According to r2SCAN+rVV10, Nb₃Se₂ (I4/mmm, No. 139) has an exfoliation energy without dispersion correction of 6.5 meV Å⁻².
According to r2SCAN+rVV10, MnPdTe₄ (C2/m, No. 12) has an exfoliation energy without dispersion correction of 11.9 meV Å⁻².
At the r2SCAN+D4 level, monoclinic TaTe₂ (C2/m, No. 12) shows an exfoliation energy without dispersion correction of 8.8 meV Å⁻².
At the r2SCAN+D4 level, TiSe₃ (P2₁/m, No. 11) shows an exfoliation energy without dispersion correction of 5.7 meV Å⁻².
At the r2SCAN+D4 level, ZnMoTeO6 (P21212) shows an exfoliation energy without dispersion correction of 14.4 meV Å⁻².